DFT results

| Formula | Space group | Case | Functional | Remark | Conduction band minimum below the vacuum level [eV] | experimental value |
|---|---|---|---|---|---|---|
| BN | Fmm2 | sheet, 4 layers | optB88-vdW | - | 2.4 | BN (cubic, F-43m): electron affinity = -0.3 eV |
| monoclinic aluminum niobate | - | (100) surface, 11.6 Å film | HSE06@PBE | - | 3.6 | - |
| ordered AlTe0.5Se0.5 | #160 | sheet, 3 layers | DFT-LDA | - | 4.0 | - |
| poitevinite (H2CuSO5) | - | sheet, 1 layer | LDA+U | - | 6.1 | - |
| Ga3AlP2As2 | #160 | (11-20) surface, 5.9 Å film | DFT (r2SCAN) | - | 5.0 | - |
| monoclinic InGaO3 | #12 | (100) surface, 6.5 Å film | DFT (PBE) | - | 4.9 | - |
| WSSe | R3m | sheet, 3 layers | PBE+D3(BJ) | doubtful | 5.1 | - |
| BiSbTe3 | #160 | sheet, 1 layer | HSE06@PBE | doubtful | 4.1 | - |
| SrCaTi2O6 | I-42m | (100) surface, 10.8 Å film | DFT (PBE) | - | 3.8 | - |
| rock salt strontium oxide | - | (001) surface, 15.6 Å film | LAK | - | 1.1 | SrO (Fm-3m): electron affinity = 1 eV |
| chalcopyrite AgGaS2 | I-42d | (110) surface, 4.1 Å film | DFT-LDA | - | 4.1 | - |
| ScBi3Sb4Se4Te8 | - | sheet | DFT (PBE) | doubtful | 4.5 | - |